Calculations on molybdenum (Fd-3m, No. 227) with PBEsol yield a density of states within about 0.2 eV of the Fermi level of 1.399 states/eV per atom.